a wurtzite-phase Al0.67Sc0.33N (0001) layer between two grounded Ti-terminated TiN (111) contacts (8 cation planes thick, ordered alloy with zigzag chains of the rarer cation, rock-salt TiN strained to fit the film, abrupt single-domain model, with 1 N removed and 1 O added for each outermost cation at its top interface) was studied in PBEsol on r2SCAN+rVV10 geometries (remark: not checked against measurements; the electrode is strained by up to 5.6%; a band edge is near the Fermi level in r2SCAN+rVV10, so carriers may spill into the film; such voltages were far off in lab checks, mostly with the wrong sign), where its built-in voltage (top electron barrier minus bottom, at zero displacement field) equals -0.51 V.